Simulation summary

* dititanium nitride (Ti2N) (space group P4_2/mnm), V solute, chemical potentials bounded by the elemental phases or spontaneous vacancy formation, competing compounds not considered: PBEsol on r2SCAN geometries (remark: the same calculation in r2SCAN missed its lab check) Q (V_Ti mechanism, equilibrium, Ti-rich, from the most stable site) 6.86 eV, equilibrium Ea for Ti-vacancy-assisted diffusion from the ground-state site, N-rich 4.65 eV